Compound; System; Functional; Remark; Core-level C 1s binding-energy shift (relative to C bonded to H, N and C in gaseous pyridine) [eV]
clean Si(100)-p(2×2) surface with asymmetric dimers; "C atom (bonded to H, N and C; one of 2 alike) of intact adsorbed pyridine, areal coverage of 0.85 per square nanometer"; PBEsol ΔSCF on r2SCAN+rVV10 geometries; "not checked against measurements; less sure, as electrons probably drifted into a level that the hole pulls down"; -0.60